DFT results

hydroxylated α-Al2O3(0001), with 5.1 terminal OH and 5.1 bridging OH per nm², reaction O-H* + HfCl4 → O-HfCl3* + HCl (first ligand exchange), cell area 1.37 nm²; r2SCAN+rVV10 (remark: not checked against measurements); reaction energy (from the separated reactants to the separated products): -0.56 eV; reaction energy (from the separated reactants to the adsorbed products, before desorption): -0.83 eV; desorption energy of the gaseous product: 0.28 eV
CHNH* → CNH* + H* on the Si-terminated C54-TiSi2(111) surface; rev-vdW-DF2 (remark: not checked against measurements; the surface itself rearranges); reaction energy (each species adsorbed separately): 0.82 eV
a-SiO2 with a surface OH coverage of 4.1 per nm², reaction O-H* + Mo(cht)(CO)3 → O-Mo(CO)3(cht·H)* (Mo(cht)(CO)3 = tricarbonyl(cycloheptatriene)molybdenum) at a full inhibitor layer of trimethoxy(propyl)silane (bound by Si(nPr)(OMe)3 + H* → SiC5H13O2* + CH4O; 2.8 per nm²), less one molecule per cell,, surface cell area 1.45 nm²; rev-vdW-DF2//r2SCAN+rVV10 (remark: not checked against measurements; one patch of a glass that a learned potential made; the slab has a lower form); reaction energy (from the separated reactants to the adsorbed products): -0.18 eV
reaction Mo(EtCp)* + H* → Mo* + EtCpH* on Mo(110), EtCpH: 1-ethylcyclopentadiene; RPBE//rev-vdW-DF2 (remark: this method puts whole depositions too far uphill); reaction energy (each species adsorbed separately): 0.48 eV
RuCl* → Ru* + Cl* on O-precovered Ru(0001) (11.8 O/nm²), supercell area of 1.02 nm²; r2SCAN+rVV10//rev-vdW-DF2 (remark: this method puts whole depositions too far uphill); reaction energy (each species adsorbed separately): 0.40 eV
native oxide of Co metal (wurtzite CoO(0001) model, 5.7 bridging OH groups per nm²), reaction O-H* + Ru(EtCp)2 → O-Ru(EtCp)* + EtCpH (Ru(EtCp)2 = bis(ethylcyclopentadienyl)ruthenium), surface cell area 1.40 nm²; optB88-vdW//r2SCAN+rVV10 (remark: not checked against measurements; this method nearly closes the oxide's gap); reaction energy (from the separated reactants to the adsorbed products): -0.18 eV; reaction energy (from the separated reactants to the separated products): 0.74 eV; desorption energy of the gaseous product: 0.91 eV
decomposition SiCH3* ⟶ CH3* + Si* over Si-terminated Mo3Si(110); optB88-vdW//rev-vdW-DF2 (remark: not checked against measurements); reaction energy (each species adsorbed separately): 0.17 eV
the reaction Mo((CH3)3CN)2(N(CH3)2)(NH)* → Mo((CH3)3CN)2(NH)* + N(CH3)2* on Mo/N-terminated β-Mo2N(001); RPBE//rev-vdW-DF2 (remark: this method puts whole depositions too far uphill; the program warned about an electronic state); reaction energy (each species adsorbed separately): -0.03 eV